DFT results

transition-state theory on rev-vdW-DF2//r2SCAN+rVV10 run on Cl-terminated Si(001)-(2×1) with a subsurface Ge neighbour (one atom, just below the reaction site), reaction H(g) + Cl* → HCl(g) (abstraction by a radical) at a surface Si atom, cell cross-section 2.36 nm² parallel to the surface (remark: r2SCAN+rVV10 missed its lab check on barriers) finished: common logarithm of the barrier-crossing frequency per free site, in s⁻¹, from the gas at 1 Torr and 400 °C = 5.3, common logarithm of the barrier-crossing frequency per free site, in s⁻¹, from the gas at 1 Torr and 600 °C = 5.4
PBEsol + Boltzmann transport run on O/Cu(111) (fcc Cu) at 7.9 O atoms/nm² after random deposition and annealing, 2 structures sampled and averaged, surface repeat unit of 89 Å² (remark: the same calculation in r2SCAN missed its lab check) finished: degree of diffuse electron scattering, 1 - p (0 when purely specular) = 0.739, one surface's contribution to (ρ − ρ_0)d in a thick film = 8.54 μΩ cm nm